DFT results

Compound & Space group & System & Method & Remark & Result \\
\hline
Ir5SrZn7 & C2 & Mg-on-Zn substitution (Mg_{Zn}) (next to 4 Ir and 6 Zn), 1 of 14 replaced & r²SCAN & - & unit cell dimension a 10.44 Å; cell parameter along the b axis 8.558 Å; lattice parameter c 5.503 Å; ⟨d_NN⟩ (dopant site, 10-fold coordination) 2.745 Å; per-atom volume change ΔV/V_0 0.946 % \\
AsBa2 & I4/mmm & P-on-As substitution (P_{As}), 1 of 10 replaced & r²SCAN & - & unit cell dimension a 5.021 Å; lattice parameter c 17.98 Å; ⟨d_NN⟩ (dopant site, 9-fold coordination) 3.506 Å; per-atom volume change ΔV/V_0 -0.557 % \\
ordered In0.5Ga2.5S4 & P2/m & - & BEEF-vdW & - & heat of formation -0.55 eV per atom \\
Ca3In3Mg2(010) surface & Immm & film 12.3 angstroms in thickness & HSE12s & - & calculated E_g 0.00 eV \\
Sc3O & P6322 & neutral C interstitial, 24-atom cell & DFT-LDA & - & electronic DOS in a window of about ±0.4 eV centered on the Fermi energy 1.141 states/eV per atom \\
SrCaCo4Ga4 & F222 & - & HSE & - & calculated E_g 0.34 eV \\
F6MoZn(11-20) surface & R-3 & film 13.0 angstroms in thickness & r2SCAN+rVV10 & - & net magnetization 0.25 Bohr magnetons per atom \\
Cr2MnO8 & P-3 & 2D slab, 1-layer-thick film & HISS & - & maximum spin magnetic moment on a single atom 2.717 μ_B \\
Hf2N2O(010) surface & P2_1/m & film 3.4 angstroms in thickness & r²SCAN & - & surface energy 1.44 J/m2 \\
Mg3MoN3(001) surface & Cmcm & film 11.1 angstroms in thickness & HSE & - & calculated E_g 0.00 eV \\
Al6RhZn2(10-10) surface & P-62m & film 6.1 angstroms in thickness & HSE03 & doubtful: it includes the strain energy of another functional's geometry & surface energy 0.88 J/m2 \\
Pd4RhY5(110) surface & P4/mmm & film 9.8 angstroms in thickness & HSE & doubtful: it includes the strain energy of another functional's geometry & surface energy 1.08 J/m2 \\
PdCuGa & - & (100) film, about 8 Å thick, with Pt for the outermost Cu & vdW-DF3-opt2 & - & vacuum work function 5.04 eV \\
BaP2S8Ti & P-3 & - & HSE & - & calculated max. energy gap near E_F 1.585 eV; calculated gap between the highest occupied and lowest unoccupied levels 1.585 eV \\
In6NP2As3 & P1 & neutral In vacancy (site 2 of 6), 24-atom cell, from the pure elements & r²SCAN & - & formation energy E_f 4.05 eV \\
AlCuTi(11-20) surface & P-6m2 & film 6.3 angstroms in thickness & r²SCAN & - & electronic DOS in a window of about ±0.2 eV centered on the Fermi energy 0.912 states/eV per atom \\
CsSnS3 & P-1 & (110) surface, 7.2 Å film & HSE & - & surface energy 0.13 J/m2 \\
As2Ni3Sb2 & P2_1/c & - & r2SCAN+rVV10 & - & heat of formation -0.22 eV per atom \\
Al2Te2ClBr & Cm & neutral Al vacancy (next to 1 Br), 36-atom cell, from the pure elements & r²SCAN & doubtful: it includes the strain energy of another functional's geometry & formation energy E_f 3.50 eV \\
MgSn2As2 & R-3m & (11-20) surface, 8.1 Å film & r²SCAN & - & IP 4.72 eV \\
AuBa2Se(100) surface & Cmcm & film 11.3 angstroms in thickness & PET-OMAD-S (machine-learned potential) & - & surface energy 0.53 J/m2 \\
211 MAX phase AlCNb2 & - & Pt-on-Nb substitution (Pt_{Nb}), 1 of 16 replaced & TM & doubtful: it includes the strain energy of another functional's geometry & ΔE_sub 2.28 eV \\
Ga2N2TaTi3 & P3m1 & W-on-Ti substitution (W_{Ti}) (site 2 of 3), 1 of 12 replaced & GGA-PBEsol & - & ΔE_sub 2.20 eV \\
Mg2PdSn2 & I4_1/amd & - & vdW-DF2 & doubtful: it includes the strain energy of another functional's geometry & heat of formation -0.18 eV per atom \\